the reaction Zn(C2H5)(hfac)* → Zn(hfac)* + C2H5* on Ir(111), hfac: hexafluoroacetylacetonate by rev-vdW-DF2 -> length of the breaking Zn-C bond in the transition state 2.86 Å, transition-state imaginary-mode wavenumber with immobile slab atoms, sign dropped 40 cm-1, transition-state net Bader charge of the adsorbate -0.26 e, ZPE difference between transition state and initial state -0.02 eV
Zn(C2H5)* → Zn* + C2H5* on Mo(110) by rev-vdW-DF2 -> length of the breaking Zn-C bond in the transition state 2.28 Å, transition-state imaginary-mode wavenumber with immobile slab atoms, sign dropped 74 cm-1, transition-state net Bader charge of the adsorbate -0.40 e, ZPE difference between transition state and initial state -0.07 eV
the reaction Zn(C2H5)* + H* → Zn* + C2H6* on Ru(0001) precovered with 11.8 O per nm², 1.02 nm² cell by rev-vdW-DF2 (remark: the barrier may be too low, as DFT didn't follow the whole path; DFT didn't follow the whole path) -> length of the breaking Zn-C bond in the transition state 2.14 Å, C-H bond length in the transition state (forming bond) 1.65 Å, transition-state imaginary-mode wavenumber with immobile slab atoms, sign dropped 1182 cm-1, transition-state net Bader charge of the adsorbate 0.54 e, ZPE difference between transition state and initial state -0.06 eV